| Formula | System | Functional | Remark | Result |
|---|---|---|---|---|
| a 6-atom Co cluster on bare β-Si3N4(0001) | lowest heaped or upright form | r2SCAN+rVV10 | an atom lies within the surface; the surface is metastable, as it has a lower form | shortest Co-Co bond length in the cluster 2.37 Å; shortest bond length to surface N 1.94 Å; total Bader charge of the cluster 2.40 e; sum of the Hirshfeld spin moments of the cluster atoms 11.9 μ_B; adhesion energy relative to the free cluster frozen in its supported geometry (positive = bound) 15.18 eV |
| interstitial N at the Σ3 (112)[1-10] symmetric tilt grain boundary in L12 Al3Sc | 0.61 at/nm² of solute | r2SCAN + Landauer transport | this method missed its lab check on pure metals' clean boundaries; may not be converged | increase in resistance-area product over the clean boundary 0.12 fΩ m²; resistance-area product 1.90 fΩ m²; average reflection probability R 51.7 %; Landauer G/A 0.2719 ×10¹⁵ S/m² |
| fcc copper | (001) single crystal, transport along [110], fully diffuse surface scattering (p = 0) | r2SCAN + a Boltzmann size-effect model | - | film resistivity ρ at t = 5 nm, T = 295 K 5.06 μΩ cm; film resistivity ρ at t = 10 nm, T = 295 K 3.75 μΩ cm; film resistivity ρ at t = 20 nm, T = 295 K 2.88 μΩ cm |
| rearranged form of bare monoclinic HfO2(001), after adsorbing 17.1 HF per nm² | reaction HF(g) → HF(surface, split or whole), 1.05 nm² cell | (RPA+rSE)@PBEsol//r2SCAN+rVV10 | not checked against measurements; a rebuilt layer, which a real surface needn't reach; rSE may overbind here | cumulative average reaction energy up to this coverage, starting from zero -1.52 eV |